unpassivated, adsorbate-free Ge(001) surface, 2×1, reaction Si2H6(g) → Si2H5* + H* (dissociative adsorption; Si2H5 goes to the P atom and H to the Ge atom) at the two atoms of one dimer (bare Ge and bare P), slab model with a 2.56 nm² lateral cell by r2SCAN+rVV10 -> d(Si–P) at the TS (bond formed) 2.67 angstrom, d(H–Ge) at the TS (bond formed) 1.71 angstrom, d(Si–H) at the TS (bond cleaved) 1.70 angstrom, lower-bound estimate of the transition structure's imaginary frequency 170 cm^-1